Simulation summary

formula; space group; theory; density of electronic states at ε_F [per eV per atom]
Zn3CaBa2Ge4; P-4m2; r2SCAN meta-GGA; 0.34
SnRu2Sc; P4/mmm; r2SCAN meta-GGA; 0.43
GaPd6Ge; P4/mmm; r2SCAN meta-GGA; 0.72
InIrTi2; P4/mmm; r2SCAN meta-GGA; 0.83
IrRh2Nb; P4/mmm; r2SCAN meta-GGA; 0.43
AlAg3La; I4mm; r2SCAN meta-GGA; 0.69
Sc5BTe4; I4/m; r2SCAN meta-GGA; 0.34
Ta2ScC2; C2/c; r2SCAN meta-GGA; 0.37
Fe5Mn3Ca2Sr6O24; P2; r2SCAN+U; 0.11
Sr2AuGaN; P21/m; r2SCAN meta-GGA; 0.60
Ca2Au2Ga; C2/m; r2SCAN meta-GGA; 0.60
AlZr2Ge3; Amm2; r2SCAN meta-GGA; 0.25
RhTmGe; Pnma; r2SCAN meta-GGA; 0.36
PdSc6Ge2; P-62m; r2SCAN meta-GGA; 0.54
Au3AgLa3; Imm2; r2SCAN meta-GGA; 0.70
purple plague (AuAl2); Fm-3m; r2SCAN meta-GGA; 0.29
CaPdP; I41md; r2SCAN meta-GGA; 0.33
Al2ZnNi5; I4/mmm; r2SCAN meta-GGA; 0.54
SnHf3; Pm-3m; r2SCAN meta-GGA; 0.63
TaBSe; R-3m; r2SCAN+rVV10; 0.16
Zn2Pt3La; P6/mmm; r2SCAN meta-GGA; 0.39
Fe3RhPt2; P4/mmm; r2SCAN meta-GGA; 0.55
AlZnMg14; Amm2; r2SCAN meta-GGA; 0.38
Mn4AsP3; Pmm2; r2SCAN meta-GGA; 0.44
Hf4SiC2As; P-6m2; r2SCAN meta-GGA; 0.31
Rh7La2; R-3m; r2SCAN meta-GGA; 0.92
Pb3Pt2PdLa3; P-62m; r2SCAN meta-GGA; 0.42
Rh3Sn; P63/mmc; r2SCAN meta-GGA; 0.79
SnCu5; C2; r2SCAN meta-GGA; 0.28
Ga5Co6Ge; Cmmm; r2SCAN meta-GGA; 0.26
primitive tetragonal erbium rhodium boride; -; r2SCAN meta-GGA; 0.46
GaNiMn6N2; Fm-3m; r2SCAN meta-GGA; 0.28